Computed values

Task: estimate the rev-vdW-DF2 result for B2 ScAl (Pm-3m, No. 221).
Answer: formation energy per atom -0.47 eV per atom

Q: What does HSE06@PBE give for Ga2AlPAs2 (I-4m2, No. 119)?
A: The theoretical bandgap is 2.10 eV.

Q: What does PBE give for intermetallic NiFe (R-3m, No. 166)?
A: The magnetic moment is 1.56 μ_B/atom.
Measurements on Fe0.5Ni0.5 (alloy, Fm-3m) find a saturation moment per atom of 1.56 μB (single crystal, 300 K, disordered, volume magnetization).

Q: What does rev-vdW-DF2 give for B2NP (P-6m2) (on the lattice of B2NAs) (remark: without LO-TO splitting)?
A: The top zone-centre optical mode is 1152 cm^-1.